Computed values

amorphous InGaZnO4 of low density (4.75 g/cm³), O atom (bonded to 2 Ga and 1 Zn; 3.98 Å from the defect) at an O vacancy holding one H (charge -1; as H on metal; the missing O was bonded to 2 In and 1 Ga; nearest metals Ga at 1.8 Å, In at 2.2 Å, Zn at 2.7 Å, Ga at 3.0 Å and In at 3.2 Å) / HSE06 on r²SCAN geometries (remark: such values missed their lab check; a learned potential made the glass; it may ionize in a larger cell; metals trap two of the electrons, and in HSE06 such forms are almost never as stable as charge +1) / ¹⁷O C_Q 4.91 MHz